DFT results

With r²SCAN, we obtain for SrBi2HfS4O2 [P1] an E_f of -1.64 eV atom⁻¹.
With HSEsol, we obtain for a neutral native Hf interstitial in Hf3 Si2 [#127] (simulation box of 30 atoms) a N(E) within ~0.4 eV of EF of 0.366 states/eV per atom.
Calculations on a neutral Al-on-Ta antisite in TaAl7 [Fm-3m] (64-atom cell, Al-rich) with HSE (remark: doubtful: it includes the strain energy of another functional's geometry) yield a formation enthalpy of -0.55 eV.
With r²SCAN, we obtain for the (1 0 0) surface plane of Co3 Si1 [#139] (3.5 Å slab) a work function of 4.39 eV.
Calculations on Pb substituting for Pt in L11 PtCu [R-3m] (1 in 16) with r2SCAN+rVV10 yield a N(E) within ~0.4 eV of EF of 0.465 states/eV per atom.
With HISS, we obtain for Co5 Fe1 Hf4 Mn2 [#12] (remark: doubtful: it includes the strain energy of another functional's geometry) an E_mix (ref. Hf2MnCo3 and Hf2MnFe3, both R-3m) of -8.447 meV atom⁻¹.
Calculations on the (1 1 0) surface plane of Pb1 Po1 [#225] (9.3 Å slab) with HSE yield a calculated minimum direct energy gap of 1.115 eV.
With HSE, we obtain for the (1 1 0) surface plane of Al3 Fe2 Ir1 [#123] (6.2 Å slab) a calculated band gap of 0.00 eV.